| crystal | symmetry | theory | ΔE_f [eV/atom] |
|---|---|---|---|
| Ba2Au3Zn6 | P-62m | DFT (r2SCAN) | -0.38 |
| Tl2Pb2NpO6 | C2/m | DFT (r2SCAN) | -1.74 |
| BaPt2Sn2 | P4/nmm | DFT (r2SCAN) | -0.86 |
| Y3Pd2Au | P21/m | DFT (r2SCAN) | -0.94 |
| RhIrPdPt | R3m | DFT (r2SCAN) | 0.02 |
| SrThCu2Ge2 | P-3m1 | DFT (r2SCAN) | -0.64 |
| YHfRh | C2/m | DFT (r2SCAN) | -0.62 |
| MgIr2Al | P4/mmm | DFT (r2SCAN) | -0.77 |
| C14H12ClIN2O4 | P-1 | r2SCAN+rVV10 | -0.21 |
| Sr2Pt6Ge3 | P-62m | DFT (r2SCAN) | -0.72 |
| Ba2Sn3 | Cmce | DFT (r2SCAN) | -0.67 |
| ScMg4Pt5 | P4/mmm | DFT (r2SCAN) | -0.99 |